According to r2SCAN, La<sub>5</sub>PSb<sub>4</sub> in I4/mmm, no. 139 has a calculated energy gap of 0.00 eV.